| compound | case | method | remark | result |
|---|---|---|---|---|
| an adlayer of CH3CH(CH2)CH3 on Al/Rh-terminated RhAl(110) | 1.01 nm² cell | r²SCAN+rVV10//rev-vdW-DF2 | not checked against measurements; the surface itself rearranges; at best metastable in rev-vdW-DF2; a forced packing, past saturation | average formation energy per adsorbed species at 7.9 per square nanometre, relative to CH₄ and H₂ in the gas phase 5.11 eV |
| an adlayer of CN on Al-terminated θ-CuAl2(001) | 1.46 nm² cell | RPBE//rev-vdW-DF2 | not checked against measurements; the surface itself rearranges; at best metastable in rev-vdW-DF2; lies above a mixture of thinner and denser layers in rev-vdW-DF2; may be far too high, as forms that rebuild the surface were set aside | mean energy of formation per adspecies at a surface density of 11.6 nm⁻², relative to CH₄(g), NH₃(g) and H₂(g) 3.22 eV |
| adlayer of EtCp on Ni/Si-terminated NiSi(010) (axes b < a < c) | lateral cell area: 1.73 nm² | RPBE//rev-vdW-DF2 | not checked against measurements; lies above a mixture of thinner and denser layers in rev-vdW-DF2 | average formation energy per adsorbed species at 4.0 per square nanometre, relative to CH₄ and H₂ in the gas phase 8.74 eV |
| Al/Ir(211) adlayer system with atomic Al | lateral cell area: 1.09 nm² | optB88-vdW//rev-vdW-DF2 | not checked against measurements; lies above a mixture of thinner and denser layers in rev-vdW-DF2 | adsorbate formation energy averaged over the layer, 9.1 nm⁻², taking Al(s) as the zero of energy for Al -1.76 eV; adsorbate formation energy averaged over the layer, 11.9 nm⁻², taking Al(s) as the zero of energy for Al -1.56 eV; adsorbate formation energy averaged over the layer, 12.8 nm⁻², taking Al(s) as the zero of energy for Al -1.44 eV |
| adlayer of Cp on N-terminated ε-TaN(10-11) | lateral cell area: 1.96 nm² | optB88-vdW//rev-vdW-DF2 | not checked against measurements; a forced packing, past saturation | average formation energy per adsorbed species at 4.1 per square nanometre, relative to CH₄ and H₂ in the gas phase 4.54 eV |
| an adlayer of CH3O on Si-terminated tetragonal WSi2(112) | 1.24 nm² cell | RPBE//rev-vdW-DF2 | not checked against measurements | mean energy of formation per adspecies at a surface density of 0.8 nm⁻², relative to CH₄(g), H₂O(g) and H₂(g) 0.15 eV; mean energy of formation per adspecies at a surface density of 2.4 nm⁻², relative to CH₄(g), H₂O(g) and H₂(g) 0.21 eV; mean energy of formation per adspecies at a surface density of 4.8 nm⁻², relative to CH₄(g), H₂O(g) and H₂(g) 0.23 eV |
| Cp-covered Mo(111) | lateral cell area: 1.55 nm² | RPBE//rev-vdW-DF2 | not checked against measurements; lies above a mixture of thinner and denser layers in rev-vdW-DF2 | average formation energy per adsorbed species at 3.2 per square nanometre, relative to CH₄ and H₂ in the gas phase 6.20 eV |
| silicon adatom layer on the CoSi₂(110) surface exposing both cobalt and silicon | lateral cell area: 1.21 nm² | optB88-vdW//rev-vdW-DF2 | not checked against measurements; lies above a mixture of thinner and denser layers in rev-vdW-DF2 | average formation energy per adsorbed species at 2.5 per square nanometre, relative to SiH₄ and H₂ in the gas phase -0.15 eV; average formation energy per adsorbed species at 4.9 per square nanometre, relative to SiH₄ and H₂ in the gas phase -0.17 eV; average formation energy per adsorbed species at 7.4 per square nanometre, relative to SiH₄ and H₂ in the gas phase -0.17 eV; average formation energy per adsorbed species at 9.9 per square nanometre, relative to SiH₄ and H₂ in the gas phase -0.18 eV |